Q: What does PET-OMAD-S (machine-learned potential) give for Ru$_2$MoGe$_2$Si$_4$ [Cm, #8]?
A: The mean atomic volume is 14 Å^3/atom.

Q: What does GGA-PBEsol give for BaSnZr2O6 [Pmm2]?
A: The modulus of rigidity (Hill average) is 65.32 GPa, the E$_{Hill}$ is 168.8 GPa, the ν$_H$ is 0.292, the polycrystalline longitudinal elastic wave velocity v$_l$ is 6.046 km s⁻¹ and the isotropic aggregate V$_S$ is 3.275 km s⁻¹.

Task: estimate the rSCAN result for Li3Ag3PAs [P3m1].
Answer: density of states within about 0.2 eV of the Fermi energy 0.025 states/eV per atom

Task: estimate the PET-OMAD-S (machine-learned potential) result for TiNbGe2Si2 [F222].
Answer: modulus of rigidity (Hill average) 105.1 GPa, E$_{Hill}$ 252.9 GPa, ν$_H$ 0.203, polycrystalline longitudinal elastic wave velocity v$_l$ 6.661 km s⁻¹, isotropic aggregate V$_S$ 4.065 km s⁻¹ and Debye characteristic temperature from elastic data 543.3 K

Q: What does r²SCAN give for Ca$_2$Sn$_2$O$_5$Te [I422, #97] (external pressure of 2 GPa)?
A: The mean atomic volume is 15 Å^3/atom.

Task: estimate the GGA-PBE result for Ni$_5$Co$_3$Al$_8$ [Pmmm, #47] (cell parameters taken from Ru$_5$Co$_3$Al$_8$).
Answer: density of states within about 0.4 eV of the Fermi energy 0.483 states/eV per atom, spin polarization around the Fermi energy 1.22 % and highest spin magnetic moment among all atomic sites 0.806 μB

Task: estimate the MACE-MPA-0 (machine-learned potential) result for AuAlSSe [Pmn2$_1$, #31].
Answer: E$_{form}$ -0.4 eV atom⁻¹

Q: What does PET-OMat-S (machine-learned potential) give for LiCr3O8 [Pnnm] (+2% uniaxial strain along [001]) (remark: not the ground state)?
A: The mean atomic volume is 13 Å^3/atom.

Q: What does PET-OMat-S (machine-learned potential) give for ZrMg$_3$ [Pm$\bar{3}$m, #221] (cell parameters taken from ZrCd$_3$)?
A: The wavenumber of the lowest-lying optical phonon at the Brillouin zone centre (negative if imaginary) is 195.1 cm^-1.

Task: estimate the PET-OMat-S (machine-learned potential) result for ZrTaSi$_4$ [F222, #22].
Answer: wavenumber of the lowest-lying optical phonon at the Brillouin zone centre (negative if imaginary) 148.0 cm^-1

Q: What does PET-OMat-S (machine-learned potential) give for InGaO$_3$ [R32, #155] (biaxially strained by -0.5% in the (0001) plane)?
A: The strain energy E$_s$ is 0.614 meV atom⁻¹ and the average in-plane normal stress (+ tensile, − compressive) is -1.696 GPa.

Task: estimate the GGA-PBE result for Na$_2$NiF$_6$ [Fm$\bar{3}$m, #225].
Answer: modulus of rigidity (Hill average) 13.85 GPa, E$_{Hill}$ 35.73 GPa, C11 45.59 GPa, C12 19.80 GPa and C44 14.52 GPa

Q: What does PET-OMAD-S+D3(BJ) (machine-learned potential) give for LiSbO$_2$ [Pmma, #51] (biaxially strained by +3% in the (001) plane) (remark: doubtful: it relaxed to a cell whose proportions differ from the given one's by over 8%)?
A: The strain energy E$_s$ is 9.064 meV atom⁻¹ and the average in-plane normal stress (+ tensile, − compressive) is 4.802 GPa.

Task: estimate the rev-vdW-DF2 result for HfTi$_2$N$_3$ [Immm, #71].
Answer: density of states within about 0.2 eV of the Fermi energy 0.415 states/eV per atom

Task: estimate the LDA result for AgRu$_3$ [Pm$\bar{3}$m, #221] (remark: doubtful).
Answer: mean atomic volume 14 Å^3/atom

Task: estimate the HSE06 result for YSc4AlN6 [Pm] (+1.2% shear strain between [001] and [010]).
Answer: theoretical VBM–CBM gap 1.2 eV